Ti3ReNi2 (space group P4/mmm, #123), +1.5% uniaxial strain along [100]
functional: DFT-r2SCAN
lowest ω_opt(Γ) (< 0 if imaginary): 98.36 1/cm

HfTiO6 (space group Pm, #6)
functional: rVV10
lowest ω_opt(Γ) (< 0 if imaginary): 131.3 1/cm